First-principles data

When the (100) surface of Pb4S2SeTe (space group C2/m) (21.1 Å film) is calculated with PBEsol, the theoretical VBM–CBM gap is 0.53 eV.
When Sn substituting for Ga in Ti2GaC MAX phase (space group P63/mmc) (1 in 8) is calculated with HSE12s, the electronic density of states near the Fermi level (within about 0.4 eV) is 0.258 states/eV per atom.
We ran r2SCAN on the (010) surface of Sr2AgZn (space group Amm2) (6.8 Å film) and found that its theoretical VBM–CBM gap is 0.00 eV.
When a neutral tin-on-titanium antisite (site 2 of 2) in Ti₄SnSiN₂ (space group P6̄m2, No. 187) (32-atom cell) is calculated with HSE06, the electronic density of states near the Fermi level (within about 0.4 eV) is 0.439 states/eV per atom.
We ran r2SCAN on substitutional germanium on the aluminum site in H₆AlO₄I (space group C2/c, No. 15) (1 in 4) and found that its total spin moment per cell is 1 μ_B and its largest on-site spin moment is 0.257 μ_B.
When FrAg3S2 (space group P-3m1) is calculated with PBE0, the theoretical VBM–CBM gap is 3.72 eV.
We ran optPBE-vdW on the RhGe₄(101̄0) surface (space group P3₁21, No. 152) (14.3 Å film) and found that its work function φ is 4.60 eV.
We ran HISS on the CsYMnBr₆(112̄0) surface (space group P312, No. 149) (7.0 Å film) and found that its VBM depth below vacuum is 8.10 eV.
We ran r2SCAN on a two-dimensional crystal of ZrTeS₄ and found that its theoretical width of the largest electronic gap close to EF is 1.446 eV and its theoretical occupied-unoccupied gap is 1.446 eV.
We ran HSE06 on the VNiGe(001) surface (space group P2₁/m, No. 11) (13.4 Å film) (remark: doubtful: it includes the strain energy of another functional's geometry) and found that its specific surface energy is 3.22 J/m^2.
We ran optPBE-vdW on TiV₃Pd₈ (space group C2/m, No. 12) and found that its electronic density of states near the Fermi level (within about 0.4 eV) is 0.848 states/eV per atom.
We ran PBEsol on a neutral Sb vacancy in PdSbF6 (space group Fm-3m) (32-atom cell, from the pure elements) and found that its formation energy E_f is 6.60 eV.
We ran r2SCAN+SOC on substitutional zinc on the silver site in Ti₃Ag₂ (space group I4/mmm, No. 139) (1 in 18) (remark: doubtful: it includes the strain energy of another functional's geometry) and found that its energy of substitution is -0.31 eV.
When a neutral strontium vacancy defect in Sr₂TiAlO₆ (space group Fm3̄m, No. 225) (40-atom cell, from the pure elements) is calculated with MS1 (remark: doubtful: it includes the strain energy of another functional's geometry), the formation energy E_f is 9.26 eV.
We ran HSE06 on the MnAl₂(010) surface (space group Fddd, No. 70) (9.8 Å film) and found that its electronic density of states near the Fermi level (within about 0.2 eV) is 0.343 states/eV per atom, its spin polarization near the Fermi level is -36.12 % and its largest on-site spin moment is 3.708 μ_B.
We ran PBEsol on the IrCo₅(010) surface (space group Cm, No. 8) (3.8 Å film) and found that its work function φ is 4.67 eV.
When TiTaW (space group P3m1, No. 156) is calculated with PBEsol, the cell volume per atom is 16.4 Å^3/atom.
We ran HISS+SOC on a sheet of Zr2TaSe6 (space group R-3) (1 layer) and found that its theoretical VBM–CBM gap is 0.00 eV.
When ZrTa₂Fe₃ (space group P4/mmm, No. 123) is calculated with r2SCAN, the total magnetic moment per atom is 0.37 Bohr magnetons per atom.
We ran PBEsol on Rh₃Co₃Ru₂ (space group P2/m, No. 10) and found that its cell volume per atom is 12.3 Å^3/atom.
We ran r2SCAN+D3(BJ)-ATM on the Ga₃Al₂P₅(100) surface (space group Imm2, No. 44) (7.7 Å film) (remark: doubtful: it includes the strain energy of another functional's geometry) and found that its specific surface energy is 1.08 J/m^2.
We ran PBEsol on substitutional bismuth on the tin site (4-fold site) in Ca₂Rh₄Sn₃Sb (space group C222, No. 21) (1 in 9) and found that its energy of substitution is 0.87 eV.
When the Si₃C₂Ge(010) surface (space group Cm, No. 8) (7.8 Å film) is calculated with PET-MAD-S 1.6 (machine-learned potential), the specific surface energy is 1.47 J/m^2.
We ran HSE06 on substitutional nitrogen on the carbon site (next to 5 Hf and 1 Mo) in Hf₃MoC₄ (space group P1̄, No. 2) (1 in 16) and found that its electronic density of states near the Fermi level (within about 0.4 eV) is 0.253 states/eV per atom.
When a film with its surfaces parallel to the (001) planes of CsHg₂GaSe₄ (about 9 Å thick (on the ordered crystal's own axes), with Zn for the outermost Hg) is calculated with vdW-DF, the VBM depth below vacuum is 5.49 eV.
We ran PET-MAD-S 1.6 (machine-learned potential) on LaPd₂Ga (space group P6₃/mmc, No. 194) and found that its bulk elastic modulus is 93 GPa.
We ran vdW-DF3-opt2 on a sheet of Sb2S2Te (space group R3m) (1 layer) (remark: doubtful) and found that its VBM depth below vacuum is 5.22 eV.
When Pt₄Ni₄Ga (space group I4/mmm, No. 139) is calculated with PBEsol, the a-axis length is 7.834 Å, the c lattice constant is 3.760 Å, the density is 15.62 g cm⁻³, the average nearest-neighbor distance ⟨dNN⟩ is 2.540 Å and the shortest nearest-neighbor distance is 2.513 Å.
We ran HISS on the HfNb₂TiO₈(010) surface (space group Imm2, No. 44) (10.1 Å film) (remark: doubtful: it includes the strain energy of another functional's geometry) and found that its specific surface energy is 0.61 J/m^2.
When a neutral hafnium-on-aluminum antisite (next to 3 Al, 1 Hf and 12 Mn) in HfMn₈Al₃ (space group P3m1, No. 156) (36-atom cell) is calculated with r2SCAN+rVV10 (remark: doubtful), the electronic density of states near the Fermi level (within about 0.4 eV) is 0.801 states/eV per atom, the spin polarization near the Fermi level is -27.52 %, the total spin moment per cell is 21.86 μ_B and the largest on-site spin moment is 3.130 μ_B.
We ran HSE06 on Ta₂Au (space group P4/nmm, No. 129) and found that its cell volume per atom is 17.7 Å^3/atom.
We ran LDA on Sc₄TaP₃N₂ (space group Imm2, No. 44) (remark: doubtful: it includes the strain energy of another functional's geometry) and found that its ΔH_mix relative to Sc₄TaN₅ (Immm) and Sc₄TaP₅ (Immm) is 262.0 meV per atom.